DFT results

Hf3Zr6N in Cmc21 was studied in r2SCAN+SOC, where its density of states within about 0.4 eV of the Fermi level equals 0.738 states/eV per atom.
The point defect Va_S^0 (site 2 of 2) in Ga8TeSe5S2 in P3m1 (supercell of 48 atoms) was studied in HSE06+D3(BJ), where its computed widest gap near the Fermi level equals 0.619 eV and its computed gap between filled and empty levels equals 0.619 eV.
MgInAlO4 in Cm was studied in MVS, where its computed widest gap near the Fermi level equals 3.515 eV and its computed gap between filled and empty levels equals 3.515 eV.
Within vdW-DF3-opt2, the point defect Sb_Bi (6-fold site) in Li4Ba3Bi4 in C2/m (1/12 substitution) is found to have a density of states within about 0.4 eV of the Fermi level of 0.195 states/eV per atom.
The (11-20) surface of CoNiSn4 in R-3m (6.5 Å film) was studied in DFT-PBEsol, where its surface energy equals 1.0 J/m².
Within HSEsol, the (010) facet of La6NO5 in C2/m (d_slab = 10.9 Å) is found to have a density of states within about 0.2 eV of the Fermi level of 0.513 states/eV per atom.
Ba4SbI5 in C2/m was studied in PET-MAD-S 1.6 (machine-learned potential) (remark: doubtful), where its volume equals 49 Å³ per atom.
The point defect Va_Pt^0 (4-fold site) in Y2Pt3AuGa4 in P-4m2 (30-site supercell, all Δμ = 0 relative to the elemental phases) was studied in DFT-PBEsol, where its defect formation energy equals 1.6 eV.
The (010) surface of InGaAlP3 in Cc (5.9 Å film) was studied in DFT-PBEsol, where its ionization potential equals 5.3 eV.
Within DFT (LDA), the point defect Va_Ag^0 in Mg6RhAg in I4/mmm (supercell of 72 atoms) is found to have a density of states within about 0.4 eV of the Fermi level of 0.355 states/eV per atom.
The (11-20) surface of InBSb2 in P3m1 (4.0 Å film) was studied in BEEF-vdW, where its surface energy equals 0.2 J/m².
The point defect Au_Ag^0 (site 1 of 2) in PdAuAg6 in P-6m2 (24-site supercell, all Δμ = 0 relative to the elemental phases) was studied in MACE-MPA-0 (machine-learned potential), where its defect formation energy equals -0.1 eV.
The (11-20) surface of CaYPt4Sn2 in P-6m2 (11.3 Å film) was studied in rev-vdW-DF2, where its work function equals 4.1 eV.
Sn substituting for Zr (next to 2 C and 4 N) in Hf3Zr3CN3 in P1 (1 in 9) was studied in r2SCAN+SOC, where its density of states within about 0.4 eV of the Fermi level equals 0.448 states/eV per atom.
The (100) surface of U2Pt2In in P42/mnm (3.7 Å film) was studied in DFT-PBEsol, where its mean distance to the nearest neighbour equals 2.624 Å, its distance between the film's outermost nuclei equals 2.287 Å and its shortest distance between two atoms equals 2.328 Å.
A (100) thin film of LaNiCuSi2 (ca. 8 Å thick, in the ordered crystal's own setting, outermost Cu sites occupied by Ag) was studied in HISS+SOC, where its density of states within about 0.2 eV of the Fermi level equals 0.380 states/eV per atom.